DFT results

Calculations on Rb4PrBi(IO3)10 (C2) with r²SCAN yield an elastic shear modulus of 17 GPa and a Young's modulus E of 42 GPa.
Calculations on corundum-type titanium(III) oxide with r2SCAN+rVV10 yield an elastic shear modulus of 97 GPa and a Young's modulus E of 255 GPa. As measured, it has a shear modulus of 94.5 GPa.
Calculations on rhombohedral TmTa2Fe9 (R-3m, rhombohedral) with r²SCAN yield an elastic shear modulus of 97 GPa and a Young's modulus E of 245 GPa.
Calculations on monoclinic NaSmCoWO6 (P2_1, monoclinic) with r2SCAN+U yield an elastic shear modulus of 64 GPa and a Young's modulus E of 167 GPa.
With r²SCAN, we obtain for hexagonal Hf3Ni2Rh3B (P-62m, hexagonal) an elastic shear modulus of 106 GPa and a Young's modulus E of 272 GPa.
With r²SCAN, we obtain for rhombohedral Ba2MnRuO6 (R-3m, rhombohedral) an elastic shear modulus of 58 GPa and a Young's modulus E of 150 GPa.
With r²SCAN, we obtain for Sr7Al12HfO24Se2 (Cm) an elastic shear modulus of 35 GPa and a Young's modulus E of 91 GPa.
Calculations on fingerite (Cu11V6O26) with r2SCAN+U yield an elastic shear modulus of 43 GPa and a Young's modulus E of 110 GPa.
Calculations on CaV4O6 (Cmcm) with r²SCAN yield an elastic shear modulus of 82 GPa and a Young's modulus E of 213 GPa.
With r2SCAN+rVV10, we obtain for orthorhombic La2Ni2Ag (Immm, orthorhombic) an elastic shear modulus of 15 GPa and a Young's modulus E of 41 GPa.
Calculations on tetragonal Ti7Al24Sb (P4/mmm, tetragonal) with r²SCAN yield an elastic shear modulus of 84 GPa and a Young's modulus E of 199 GPa.
Calculations on monoclinic Ca3HfSi2O9 (P2_1/c, monoclinic) with r²SCAN yield an elastic shear modulus of 60 GPa and a Young's modulus E of 152 GPa.
With r2SCAN+U, we obtain for Sr7Cu8RhO16 (I4/mmm) an elastic shear modulus of 72 GPa and a Young's modulus E of 181 GPa.
With r²SCAN, we obtain for monoclinic Pd6Ag3Te (P2_1/m, monoclinic) an elastic shear modulus of 37 GPa and a Young's modulus E of 101 GPa.
With r²SCAN, we obtain for hexagonal Rh7B3 (P6_3mc, hexagonal) an elastic shear modulus of 69 GPa and a Young's modulus E of 190 GPa.
Calculations on rhombohedral BiSb3S6 (R3m, rhombohedral) with r2SCAN+rVV10 yield an elastic shear modulus of 22 GPa and a Young's modulus E of 56 GPa.